Ga1 Sb1 Te3 (space group P21/m) by r²SCAN and r²SCAN+rVV10 → ω_LO,max 242 cm^-1